Computed values

Within transition-state theory on HSE06-D3(BJ)//r2SCAN+rVV10, the reaction Mo(cht)(CO)3 → Mo(cht)(CO)2* + CO (Mo(cht)(CO)3 = tricarbonyl(cycloheptatriene)molybdenum) on methylated amorphous SiO2 (a model of SiOCH), with 2.8 Si-CH3 and 1.4 OH per nm² (1.45 nm² cell, gas at 10 Pa) (remark: r2SCAN+rVV10 missed its lab check on sticking probabilities; one patch of a glass that a learned potential made; the slab may have a lower form; with estimated vibrations) is found to have an Arrhenius parameter Ea for the rate constant from the adsorbed state at 250 °C of 1.76 eV, a base-10 logarithm of the unimolecular rate constant from the adsorbed state in s⁻¹ at 250 °C of -3.8, a log10 of the rate constant of the reverse reaction in s⁻¹ at 250 °C of 10.7 and a log10 of the reactive uptake coefficient at 250 °C of -14.7.
The reaction N-H* + MoCl5 → N-MoCl4* + HCl at a full inhibitor layer of benzotriazole (bound by benzotriazole + NH2* → C6H4N3* + NH3; 3.4 per nm²), less one molecule per cell, on a-Si3N4 surface bearing 4.3 NH2 groups and 4.3 NH groups per nm² (A = 1.16 nm², P = 10 Pa) was studied in transition-state theory on HSE06-D3(BJ)//r2SCAN+rVV10 (remark: not checked against measurements; from a constrained structure, not a true saddle; its edge-sharing tetrahedra may be unusually reactive; one patch of a glass that a learned potential made; the products lie above the transition state; the slab has a lower form; with estimated vibrations), where its Arrhenius parameter Ea for the rate constant from the adsorbed state at 400 °C equals 0.49 eV, its base-10 logarithm of the unimolecular rate constant from the adsorbed state in s⁻¹ at 400 °C equals 9.6 and its log10 of the reactive uptake coefficient at 400 °C equals -0.1.